Calculated properties

Co2Pt2Ni3 (R3m); SevenNet-l3i5 (machine-learned potential) (remark: without LO-TO splitting); highest phonon wavenumber at q = 0 (without LO–TO splitting): 313 cm^-1
BaGaAl (P-6m2); DFT (PBEsol) (remark: without LO-TO splitting); highest phonon wavenumber at q = 0 (without LO–TO splitting): 268 cm^-1
Zr4MnRh3 (P4/mmm); DFT (PBEsol) (remark: without LO-TO splitting); highest phonon wavenumber at q = 0 (without LO–TO splitting): 248 cm^-1
HfSn3S5Se3 (Pm); rVV10 (remark: without LO-TO splitting); highest phonon wavenumber at q = 0 (without LO–TO splitting): 308 cm^-1
Mo3Cr4 (I4/mmm); PET-OMat-S (machine-learned potential) (remark: without LO-TO splitting); highest phonon wavenumber at q = 0 (without LO–TO splitting): 298 cm^-1
CaMg5P4 (P-3m1); PET-MAD-S 1.6+D3(BJ) (machine-learned potential) (remark: without LO-TO splitting); highest phonon wavenumber at q = 0 (without LO–TO splitting): 369 cm^-1
Mg2TaN3 (C2/c); SevenNet-0 (machine-learned potential) (remark: without LO-TO splitting); highest phonon wavenumber at q = 0 (without LO–TO splitting): 780 cm^-1
K2RuCl4Br2 (I4/mmm); DFT (PBEsol) (remark: without LO-TO splitting); highest phonon wavenumber at q = 0 (without LO–TO splitting): 331 cm^-1
Fe4PtNi3 (R3m); PET-OMat-S (machine-learned potential) (remark: without LO-TO splitting); highest phonon wavenumber at q = 0 (without LO–TO splitting): 284 cm^-1
Ti4MoN4 (I4/m); DFT (PBEsol) (remark: without LO-TO splitting); highest phonon wavenumber at q = 0 (without LO–TO splitting): 647 cm^-1
RbHgF2Br (P2_1/m); DFT (PBEsol) (remark: without LO-TO splitting); highest phonon wavenumber at q = 0 (without LO–TO splitting): 403 cm^-1
NiAu2 (C2/m); MACE-MPA-0 (machine-learned potential) (remark: without LO-TO splitting); highest phonon wavenumber at q = 0 (without LO–TO splitting): 199 cm^-1